Calculated properties

r2SCAN+rVV10 run on Rb2LiNbS4 (P-1) finished: bulk modulus B = 21 GPa
r²SCAN run on Nb3W2B6 (Cmmm) finished: bulk modulus B = 312 GPa